Simulation summary

[TASK on r²SCAN geometries] InGaZnO4 (R3m) with Re on 11.1% of the Zn sites (1.4×10²¹ cm⁻³), crystal with Ga and Zn in separate layers, periodic array of neutral dopants, at the undoped r2SCAN lattice, site symmetry 1, no spin-orbit coupling (remark: not checked against measurements; another form is close in energy, and other methods may prefer it): theoretical mean energy of the lowest majority-spin Re d level in the gap above the valence band edge = 0.93 eV, theoretical bottom of the lowest majority-spin Re d level in the gap (above the valence band edge) = 0.91 eV, theoretical upper edge of the lowest majority-spin Re d impurity band in the gap above the valence band edge = 0.94 eV, occupation of the lowest majority-spin Re d level in the band gap = 100 %, share on Re of the lowest majority-spin Re d level in the gap = 68 %